Formula	Symmetry	Case	Method	Surface energy [J/m2]
iron palladium	P6_3/mmc	(10-10) face, thickness t = 4.6 Å	MEAM (force field)	1.82